DFT results

According to r2SCAN+rVV10, Au2EuBaAs2 (P-3m1, no. 164) has an electronic density of states N(EF) with SO coupling of 0.14 per eV per atom.
According to r2SCAN meta-GGA, FeTaB3 (Cmcm, no. 63) has a total magnetic moment per atom of 0.00 μB/atom.
According to r2SCAN+rVV10, K8Sb2Te (Immm, no. 71) has an electron effective mass of 0.21 m_e.
According to r2SCAN+rVV10, Cs4Y3NpTe8 (R-3m) has a formation energy per atom of -1.61 eV/atom.